Calculated properties

With r2SCAN, we obtain for the Ba-Zn compound Ba3Zn11 in Immm an avg. Bader vol. (Ba) of 29.1 Å³ and an avg. Bader vol. (Zn) of 20.8 Å³. With r2SCAN+U, we obtain for Sr2CrSnO6 (strontium chromium tin oxide) in C2/m an average volume per atom of 12.2 Å^3/atom. Calculations on NaAc2NbO6 (sodium actinium niobium oxide) in P2_1/c with r2SCAN yield a m_e*[010] of 1.6 mₑ, an effective electron mass at 23° to the [101] direction of 2.9 mₑ and an effective electron mass at 12° to the [10−1] direction of 4.3 mₑ. With r2SCAN+rVV10, we obtain for Cs3Rb2InI6 in C2/m a 5p orbital population per In atom (occupied states) of 0.9, a 5p orbital population per I atom (occupied states) of 5.7 and an occupied I 5p band center relative to the valence band maximum of -1.37 eV. With r2SCAN+rVV10, we obtain for SrSe2 (strontium selenide) in I4/mcm a bulk elastic modulus of 47 GPa. With r2SCAN, we obtain for C2NO3Zr6 in C2/m a real permittivity ε′ at 633 nm of -5.1 and an ε_2 at 633 nm of 15. With r2SCAN+rVV10, we obtain for C17H12F12N12 in I-4 a 2p orbital population per F atom (occupied states) of 5.2 and an occupied F 2p band center relative to the valence band maximum of -5.10 eV. With r2SCAN shifted to the HSE06 gap, we obtain for Li3CmS3 in R-3 a static refractive index n(0) of 2.14, an electronic contribution to the dielectric constant of 4.58, an index of refraction n for 589 nm light of 2.22, a long-wavelength birefringence of 0.015, a refractive-index anisotropy at 589 nm of 0.016 and an Abbe number (ν_d) of 19. Calculations on the Sr-Mg-In compound SrMgIn in P4/nmm with r2SCAN yield an avg. Bader vol. (Sr) of 23.9 Å³, an avg. Bader vol. (Mg) of 10.5 Å³ and an avg. Bader vol. (In) of 59.1 Å³. Calculations on the Mg-Au-Sn compound MgAu2Sn in Cmcm with r2SCAN yield a shear modulus μ of 18.1 GPa, a modulus of elasticity in tension of 50.8 GPa, a Poisson ratio of 0.40, a D_calc of 11.3 g/cm^3, a bulk modulus of elasticity of 86.2 GPa and an A^U of 1.7. Calculations on P2RhSi3 in P1 with r2SCAN yield a ⟨q_Bader⟩(Rh) of -0.75 e, a ⟨q_Bader⟩(Si) of 1.20 e and a ⟨q_Bader⟩(P) of -1.42 e. Calculations on C16H15FN2Pd in C2/c with r2SCAN+rVV10 yield a m_h* (∥ c) of 5.1 mₑ and an effective hole mass parallel to b of 33 mₑ. With r2SCAN+rVV10, we obtain for La5OSeSn2 in P4/mmm an unscreened Drude ħω_p of 2.33 eV, a minimum unscreened plasma energy over polarizations of 1.51 eV, a position of the lowest plasmon resonance of 9.44 eV, a solar-weighted absorptance of an optically thick sample of 55 %, a visible light transmittance of a 10 nm film of 39 % and a spectral width of the hyperbolic regime of 0.00 eV. With HSE06, we obtain for LiUTiS4 (lithium uranium titanium sulfide) in Imma a calculated bandgap of 1.41 eV. With r2SCAN, we obtain for Al2CuNi2PtTi2 in P-4m2 an unscreened Drude ħω_p of 3.82 eV, a minimum unscreened plasma energy over polarizations of 3.72 eV, a position of the lowest plasmon resonance of 16.22 eV, a solar-weighted absorptance of an optically thick sample of 47 %, a visible light transmittance of a 10 nm film of 27 % and a spectral width of the hyperbolic regime of 0.00 eV. Calculations on MgNb2Ir3Sb3 (magnesium niobium iridium antimonide) in Cc with r2SCAN shifted to the HSE06 gap yield a static refractive index n(0) of 3.92, an electronic contribution to the dielectric constant of 15.4, an index of refraction n for 589 nm light of 5.02, a long-wavelength birefringence of 0.024, a refractive-index anisotropy at 589 nm of 0.275 and a photon energy hν at the 1 per micron onset of direct absorption of 1.76 eV. With r2SCAN, we obtain for CsO3RbSi in C2/m a 5p orbital population per Cs atom (occupied states) of 5.9, an occupied Cs 5p band center relative to the valence band maximum of -7.00 eV, a 4p orbital population per Rb atom (occupied states) of 6.0, an occupied Rb 4p band center relative to the valence band maximum of -9.43 eV, a 3p orbital population per Si atom (occupied states) of 1.0 and an occupied Si 3p band center relative to the valence band maximum of -3.51 eV. Calculations on SrCoPuO6 (strontium cobalt plutonium oxide) in P-31c with r2SCAN+U yield a N_V (300 K) of 1.6e+20 per cm³, a valence-band separation E_v1 − E_v2 within the VBM spin channel of 0.00 eV and an energy separation between the spin-up and spin-down valence-band maxima of 0.02 eV. Calculations on V6CrSi in Pm-3 with r2SCAN yield a CIELAB lightness of 83, a redness (a*) of -2, a b* of 4 and a C* of 5. With r2SCAN+U+rVV10, we obtain for TiOBr in Pmmn an in-plane m_e* of 1.4 mₑ, a density of states effective mass for electrons of 5.1 mₑ, an effective density of states in the conduction band at 300 K of 2.9e+20 per cm³, a ΔE to next CB (same spin) of 0.32 eV, an effective hole mass of 3.7 mₑ and an in-plane hole mass of 2.8 mₑ. Calculations on LaAl2B28 in P1 with r2SCAN yield a ⟨q_Bader⟩(La) of 1.69 e, a ⟨q_Bader⟩(Al) of 2.18 e and a ⟨q_Bader⟩(B) of -0.22 e. Calculations on NaTa3N5 (sodium tantalum nitride) in Cmcm with r2SCAN yield an interband imaginary permittivity ε″ at 3 eV of 5.3 and an interband imaginary permittivity ε″ at 5 eV of 9.2. Calculations on AgBi2FS3 in P2_1/m with r2SCAN shifted to the HSE06 gap + spin-orbit coupling yield a n(589 nm) at 51° from the a axis of 3.57, a refractive index at 589 nm for light polarized along b of 4.33 and a refractive index at 35° from [001] at a wavelength of 589 nm of 4.97. Calculations on the La-Ag compound La3Ag11 in Immm with r2SCAN yield a small-sphere absorption in water over the 400–700 nm range of 30 μm²/μm³ and a small-sphere absorption in water over the 700–1350 nm range of 5.0 μm²/μm³.